Computed values

r²SCAN+D4 gives BiCa4Te2Br (Cccm, orthorhombic) a CBM effective mass of 0.35 m_0.
r2SCAN meta-GGA predicts that chalcopyrite CuBS2 has a C44 of 87.50 GPa, an isotropic Poisson ratio (VRH) of 0.262, a longitudinal acoustic velocity (polycrystalline average) of 7.245 km/s, a transverse sound velocity v_t of the polycrystalline aggregate of 4.112 km/s and a Debye temperature (elastic) of 564.1 K.
HISS predicts that the (010) surface of Hf3Rh2CuGaAl2 (Amm2) (18.5 Å film) (remark: doubtful: it includes the strain energy of another functional's geometry) has a surface energy σ of 2.42 J m⁻².
SevenNet-l3i5 (machine-learned potential) predicts that neutral antisite Sb on the In sublattice (Sb(In)) (site 2 of 3) in In6As5Sb (C2, monoclinic) (pure-element reservoirs, 36-atom supercell) has a formation enthalpy of 1.22 eV.